{"formula": "P42/mnm CrO2(110) on P-6m2 ZrTe(10-10)", "xc": "r²SCAN+rVV10", "shortest distance across [Å]": 2.79, "contact potential [eV]": 1.46}